Computed values

crystal & space group & system & method & remark & specific surface energy [J/m²] \\
\hline
(010) Ga$_{20}$Sn$_5$O$_{39}$Te surface & Cm & - & r2SCAN meta-GGA & - & 1.63 \\
(100) BiCu$_2$AsS$_4$ surface & Pmn2$_1$ & - & r2SCAN+D4 & - & 0.40 \\
(111) LaMgCo$_4$ surface & F-43m & - & r2SCAN meta-GGA & - & 1.12 \\
(001) Zr$_{36}$Ni$_{11}$BiN$_{12}$ surface & Pmm2 & NM calculation & r2SCAN meta-GGA & - & 2.04 \\
(110) perovskite ThTaN$_3$ surface & - & - & r2SCAN meta-GGA & - & 0.55 \\
(221) Ir$_3$Cu$_3$Ga$_8$ surface & Pm-3m & - & r2SCAN meta-GGA & perhaps lowered by a distortion & 0.84 \\
(111) ordered Ta$_{0.5}$Nb$_{0.5}$Re surface & Fm-3m & - & r2SCAN meta-GGA & - & 3.61 \\
(100) Re$_3$B$_4$ surface & Cmcm & - & r2SCAN meta-GGA & - & 3.81 \\